Calculated properties

ZrS3, sheet by HSEsol -> computed band gap 1.91 eV
cubic BaTiO3 [Pm-3m], -1.2% biaxial strain in the (001) plane by GW (G₀W₀@LDA) -> computed band gap 3.09 eV; vs measured: unstrained BaTiO3 (Pm-3m): band gap 3.41 eV (thermal gap from high-temperature equilibrium conductivity (above 600 C), conductivity minimum vs PO2)